| formula | space group | system | method | remark | result |
|---|---|---|---|---|---|
| ZnCd2C3N6 | C2/m | at 16 GPa | HISS+SOC | - | computed direct band gap 4.702 eV |
| ScFeO3 | Amm2 | - | LAK | not the ground state | magnetic moment 1.00 Bohr magnetons per atom |
| ordered Cu2Al0.5Ga0.5S3 | Cm, no. 8 | +2.4% biaxial strain in the (001) plane, other dimensions held | PBEsol | - | wavenumber of the lowest-lying optical phonon at the Brillouin zone centre (negative if imaginary) 71.22 cm^-1 |
| V6C3N | R3 | - | OFR2 | - | DOS within ~0.2 eV of EF 0.658 states/eV per atom |